With DFT (PBE), we obtain for the (100) surface plane of HfSiO₄ (space group P4̄2₁m) (t_film = 4.5 Å) a CBM depth below vacuum of 2.94 eV.
With LDA+U, we obtain for a neutral vacancy on the sulfur sublattice (next to 3 Cr and 1 Cu) in copper aluminum chromium sulfide CuAlCr₄S₈ (space group F4̄3m) (simulation box of 28 atoms) a total spin magnetic moment of the cell of 26 Bohr magnetons and a largest single-site spin moment (m_max) of 3.508 Bohr magnetons.